Simulation summary

BaSrBi2O2S3 (Cm); LAK; calculated minimum direct band gap: 2.231 eV
LaLuCu2O2Se2 (P4mm); PBEsol+U; directional harmonic mean hole mass ⟨1/m_h*⟩⁻¹: 0.460 m0
SnTi2O (Cmmm); DFT (PBEsol); heat of formation: -1.29 eV per atom
Tl2ZnF4 (I4/mmm); DFT (r2SCAN) (remark: without LO-TO splitting); highest-frequency Γ mode without LO–TO splitting: 394 cm^-1
Ti6N (Cmmm); hybrid DFT (HSE06); heat of formation: -0.59 eV per atom
cubic trivanadium silicide, +1.6% axial strain along [111] at fixed cross-section; hybrid DFT (HSE06); density of states N(E) averaged over approximately E_F ± 0.2 eV: 1.059 states/eV per atom; E_strained − E_unstrained: 3.290 meV/atom; uniaxial tensile stress (negative in compression): 4.895 GPa
zinc-blende gallium(III) nitride (F-43m), (110) plane strained biaxially by +2.4%, remaining dimensions unchanged; DFT (PBEsol); minimum optical phonon frequency ω_min at the Γ point (imaginary modes negative): 484.9 cm^-1; average high-frequency dielectric constant: 6.316; orientationally averaged refractive index in the long-wavelength limit: 2.513; vs lab value: unstrained GaN (zincblende, F-43m): electronic permittivity 5.3 (300 K), refractive index 2.5 (at 413 nm)
Ca2IrRhN2 (Pmmm); PET-OMat-S (machine-learned potential); minimum optical phonon frequency ω_min at the Γ point (imaginary modes negative): 77.61 cm^-1
Sr2AuP (R-3m); hybrid DFT (HSE06); calculated energy gap: 0.90 eV
CaMgHfZrN4 (P2/m); MS-PBEl; cell volume per atom: 12.5 A^3/atom
MgW4AlC2 (P-6m2); DFT (r2SCAN); heat of formation: 0.09 eV per atom
Pb5Se4Te (C2/m), +1.5% axial strain in the [001] direction; BLYP; E_strained − E_unstrained: 0.979 meV/atom; uniaxial tensile stress (negative in compression): 0.648 GPa
GaAl3P2As2 (R3m); r2SCAN+SOC; cell volume per atom: 21.6 A^3/atom
PbZn3Te4 (P-43m); hybrid DFT (HSE06); calculated energy gap: 0.56 eV
Ca2Cu (I4/mmm); DFT (PBEsol) (remark: doubtful); density of states N(E) averaged over approximately E_F ± 0.2 eV: 0.878 states/eV per atom
YRh3P (I4mm); DFT (PBEsol); cell volume per atom: 16.0 A^3/atom